DFT results

## vacant O site near the interface of SiO₂ on 4H-SiC (0001) and (000-1), 3.8 Å deep in a-SiO₂ on C-face 4H-SiC (0001̄), interface 2, 2 Si neighbours
DFT-HSE06 results
remark: one site in one model; shallow levels aren't counted
stable charge with the Fermi level at the VBM of 4H-SiC: 2 e
stable charge with the Fermi level at the CBM of 4H-SiC: 0.00 e